{"formula": "ordered Cd0.2Zn0.8Te0.8S0.2", "sg": "Imm2, #44", "xc": "r2SCAN+rVV10", "Pugh ratio (K/G)": 2.30, "v_l [km/s]": 3.92, "transverse sound velocity [km/s]": 2.06, "mean acoustic wave velocity [km/s]": 2.30, "Debye temperature T_D [K]": 227, "minimal lattice thermal conductivity (k_min) [W/(m·K)]": 0.49}